Calculated properties

| Formula | Symmetry | Method | Formation energy per atom [eV atom⁻¹] |
|---|---|---|---|
| NaAmS2 | R-3m | r²SCAN | -1.84 |
| RaSn3Br8 | R-3m, no. 166 | r²SCAN+rVV10 | -1.16 |
| Sc2Cr4In3C3 | C2/c | r²SCAN | -0.28 |
| LiMgPdSn-type CrFeCoAl | - | r²SCAN | -0.11 |
| TiFeCoZn | Pmmm, no. 47 | r²SCAN | -0.11 |
| C8H16N4S2 | P-1, no. 2 | r²SCAN+rVV10 | -0.10 |
| Ra2PtH4 | I4/mmm, no. 139 | r²SCAN | -0.61 |
| Na3EuTi2Nb2O12 | P1, no. 1 | r²SCAN | -2.94 |